Computed values

Calculations on Sc₂As [P6̄2m] with r²SCAN yield a net magnetic moment μ of 0.35 μB per atom.
Calculations on Ba₂Ag₄Ga₃Sn [P4̄m2] with r²SCAN (remark: metallic, and in good metals electrons carry most of the heat) yield a Pugh's ratio B/G of 3.22, a longitudinal wave speed cL of 3.32 km s⁻¹, a sound velocity vT (shear mode) of 1.55 km s⁻¹, an average speed of sound of 1.75 km s⁻¹, a Debye characteristic temperature of 180 K and a glass limit of κ_lat of 0.43 W/m·K.
With r²SCAN, we obtain for LaCu4Al6 [P-6m2] an interband part of Im ε(ω) at a photon energy of 3 eV of 18 and an interband part of Im ε(ω) at a photon energy of 5 eV of 6.5.
With r2SCAN shifted to the HSE06 gap, we obtain for LiCuTe [P4/nmm] an ordinary refractive index at 589 nm of 3.31 and an index of refraction for c-polarized light (589 nm) of 3.27.
Calculations on ZrAgZn₁₄ [Amm2] with r²SCAN yield a CIE 1976 lightness of 87, an a* value of 0.00, a CIELAB yellow-blue coordinate b* of -1 and a C* of 1.
With r²SCAN, we obtain for BaLa₂VN₄ [Cmcm] a net magnetic moment μ of 0.05 μB per atom.
With r²SCAN, we obtain for ScTiNi4 [F-43m] an average QTAIM atomic volume of Sc of 10.2 Å³, an average QTAIM atomic volume of Ti of 11.0 Å³ and an average QTAIM atomic volume of Ni of 13.9 Å³.
Calculations on TlMnICl₂ [P2₁/m] with r2SCAN+U+rVV10 yield a closest Mn–Cl contact distance of 2.33 Å, a closest Mn–I contact distance of 2.73 Å and a closest Tl–Cl contact distance of 3.15 Å.
With r²SCAN, we obtain for Ba5Ge2N6 [C2/c] an average partial charge on barium by Bader partitioning of 1.38 e, an average partial charge on germanium by Bader partitioning of 1.80 e and an average partial charge on nitrogen by Bader partitioning of -1.75 e.
Calculations on PtAg₅ [Cm] with r²SCAN yield a N(EF) with SOC of 0.32 per eV per atom.
Calculations on C₁₁H₁₀CrO₃ [P2₁/m] with r2SCAN+rVV10 yield a shear modulus G of 4.7 GPa, a modulus of elasticity of 12.4 GPa, a Poisson's ratio of 0.31, a density of 1.63 g/cc, a bulk modulus of 10.7 GPa and a universal anisotropy index A^U of 5.2.
With HSE06, we obtain for ZrSnTe [I4/mmm] a computed energy gap including spin-orbit interaction of 0.00 eV.
Calculations on Fr₂TlAs [Amm2] with r2SCAN + spin-orbit coupling yield a SOC-induced valence-band spin splitting of 130 meV and a spin splitting of the conduction band of 130 meV.
With r²SCAN, we obtain for VNi₂Cu [P4/mmm] a closest Ni–Cu contact distance of 2.50 Å and a closest V–Ni contact distance of 2.51 Å.
Calculations on LaGaSnGe [Pmmm] with r²SCAN yield a volume-normalised absorption cross-section of a small spherical particle in water over 400–700 nm of 13 μm²/μm³ and a volume-normalised absorption cross-section of a small spherical particle in water over 700–1350 nm of 2.6 μm²/μm³.
Calculations on La₂AlGe₃ [Pmm2] with r²SCAN yield a N_5d(EF) of La in states/(eV·La atom) of 0.57, a N_4f(EF) of La in states/(eV·La atom) of 0.17, a N_3p(EF) of Al in states/(eV·Al atom) of 0.23, a N_4s(EF) of Ge in states/(eV·Ge atom) of 0.12 and a N_4p(EF) of Ge in states/(eV·Ge atom) of 0.33.